Calculated properties

compound & functional & electric field gradient V$_{zz}$ at Li [×10²¹ V/m²] & quadrupole asymmetry parameter for lithium & Li quadrupolar coupling magnitude [MHz] & highest Li NQR frequency [MHz] & electric field gradient V$_{zz}$ at H [×10²¹ V/m²] & quadrupole asymmetry parameter for hydrogen \\
\hline
tavorite LiMn(PO$_{4}$)(OH) & r²SCAN+U & 0.063 & 0.89 & 0.061 & 0.034 & 3.03 & 0.10 \\